DFT results

HSE06, of the electrons alone, at long wavelengths run on orthorhombic LaLuO3 finished: birefringence δ = 0.051, refractive index = 2.016
r2SCAN+rVV10 run on Cd3BeSe4 [P-43m, No. 215] finished: phonon thermal conductivity κ_ph in the direction where it is highest, from the Boltzmann equation with r2SCAN at room temperature = 5.17 W m⁻¹ K⁻¹
r²SCAN run on CaTa2O4 [Pbcm] finished: total magnetic moment per atom = 0.0 μB per atom
r²SCAN run on Zr8Re [C2/m], (111) surface (remark: perhaps lowered by a distortion) finished: surface formation energy = 1.7 J/m2